Simulation summary

According to r2SCAN+rVV10, MoP(10-11) on top of AlGaN2(010) [wurtzite (10-10)], lattice match 2 has a minimum atom–atom distance between film and substrate of 1.81 Å and an interface dipole barrier of 0.123 eV.

At the r2SCAN+rVV10 level, Fm-3m TiN(100) on Fm-3m RbF(100) shows a minimum atom–atom distance between film and substrate of 2.13 Å and an interface dipole barrier of 2.07 eV.

At the r2SCAN+rVV10 level, HfRu(100) on top of MgO(100) shows a minimum atom–atom distance between film and substrate of 2.36 Å and an interface dipole barrier of 1.34 eV.

According to r2SCAN+rVV10, Mo(110) on top of Sr2Ta2O7(010) has a minimum atom–atom distance between film and substrate of 2.20 Å and an interface dipole barrier of 1.39 eV.

According to r2SCAN+rVV10, fcc Co(111) on top of hexagonal GaN(0001)A has a minimum atom–atom distance between film and substrate of 1.79 Å and an interface dipole barrier of -0.495 eV.

According to r2SCAN+rVV10, Pnma CaZrO3(010) on Cmc21 SrBi2Ta2O9(100) has a minimum atom–atom distance between film and substrate of 2.29 Å and an interface dipole barrier of -3.41 eV.

According to r2SCAN+rVV10, CoGa(111) on top of hexagonal BN(0001) has a minimum atom–atom distance between film and substrate of 2.26 Å and an interface dipole barrier of 1.06 eV.

At the r2SCAN+rVV10 level, WN(10-10) on top of Cu2HgSiTe4(001) shows a minimum atom–atom distance between film and substrate of 1.96 Å and an interface dipole barrier of 0.347 eV.

According to r2SCAN+rVV10, W2C(010) on top of Li3Sb(111) has a minimum atom–atom distance between film and substrate of 2.01 Å.

At the r2SCAN+rVV10 level, P63/mmc MnSb(10-11) on P-62m Pd2Si(10-10) shows a minimum atom–atom distance between film and substrate of 2.46 Å and a contact potential of -1.02 eV.

According to r2SCAN+rVV10, P63/mmc Ti(0001) on R-3m NiCl2(0001) has a minimum atom–atom distance between film and substrate of 2.53 Å.

At the r2SCAN+rVV10 level, Nb(100) on top of CaO(100) shows a minimum atom–atom distance between film and substrate of 2.21 Å and an interface dipole barrier of 2.96 eV.

According to r2SCAN+rVV10, body-centered cubic W(110) on top of MgF2(100) has a minimum atom–atom distance between film and substrate of 2.22 Å and an interface dipole barrier of 0.159 eV.

At the r2SCAN+rVV10 level, Pm-3m SmRh(100) on Fm-3m Li3Sb(100) shows a minimum atom–atom distance between film and substrate of 2.42 Å and an interface dipole barrier of 1.91 eV.

At the r2SCAN+rVV10 level, Pnma Ir2Si(010) on F-43m ZnS(110) shows a minimum atom–atom distance between film and substrate of 2.36 Å and an interface dipole barrier of 0.0333 eV.

At the r2SCAN+rVV10 level, ZnSe(100) on top of cubic C(100) shows a minimum atom–atom distance between film and substrate of 1.91 Å.

According to r2SCAN+rVV10, LaPb3(111) on top of Ge(111) has a minimum atom–atom distance between film and substrate of 2.85 Å and an interface dipole barrier of -1.29 eV.

At the r2SCAN+rVV10 level, Pt(110) on top of monoclinic BiVO4(11-1) shows a minimum atom–atom distance between film and substrate of 2.03 Å and an interface dipole barrier of 0.805 eV.

According to r2SCAN+rVV10, Ti2AlC(0001) on top of SnO2(100) has a minimum atom–atom distance between film and substrate of 1.90 Å and an interface dipole barrier of -1.06 eV.

According to r2SCAN+rVV10, Ag(111) on top of ScB12(111) has a minimum atom–atom distance between film and substrate of 2.24 Å.

At the r2SCAN+rVV10 level, Im-3m Nb(100) on P4/nmm BaHCl(001) shows a minimum atom–atom distance between film and substrate of 2.64 Å and an interface dipole barrier of 1.02 eV.

According to r2SCAN+rVV10, Pt(111) on top of La2O2S(0001), lattice match 3 has a minimum atom–atom distance between film and substrate of 2.09 Å and an interface dipole barrier of 1.95 eV.

According to r2SCAN+rVV10, TiW(110) [bcc (110)] on top of MgF2(110) has a minimum atom–atom distance between film and substrate of 2.05 Å and an interface dipole barrier of 0.389 eV.

According to r2SCAN+rVV10, IrO2(100) on top of AlGaN2(100) [wurtzite (11-20)] has a minimum atom–atom distance between film and substrate of 1.51 Å and an interface dipole barrier of 1.60 eV.